First-principles data

Task: estimate the one-shot HSE06 on r²SCAN+rVV10 orbitals and geometries result for a free-standing (100) film of 6 cation layers cut from β (C2/m) Ga2O3 (indexed on a 12.2 × 3.0 × 5.8 Å cell, 2×1 cell, with 4 HF taken up on each face per 35 Å² cell) (remark: this method missed its lab check; some molecules are loosely bound and turn easily; sensitive to the arrangement of H; the k-mesh can miss a band edge).
Answer: depth of the bulk valence band maximum below the average of the two surface vacuum levels 9.18 eV

Q: What does r2SCAN give for defect complex of W_Ga and H near the interface of amorphous HfO2 on amorphous InGa3Zn2O8 (4.0 Å into the a-InGa3Zn2O8 from interface 1) (remark: one site in one model; this method missed its lab check)?
A: The oxygen-hydrogen bond length, charge state +4 is 0.988 Å, the harmonic O-H stretching-mode wavenumber (q = +4) is 3271 1/cm, the anharmonic O-H stretch wavenumber, charge state +4 is 2950 1/cm, the harmonic O–²H stretching frequency, charge state +4 is 2382 1/cm and the anharmonically corrected O-D stretch wavenumber for charge state +4 is 2213 1/cm.